Simulation summary

We ran r²SCAN+rVV10 on the indium aluminum gallium nitride In₅AlGa₂N₈ (space group Cm, No. 8) and found that its mixing enthalpy with respect to Cm In₅Al₃N₈ and Cm In₅Ga₃N₈ is 1.611 meV atom⁻¹.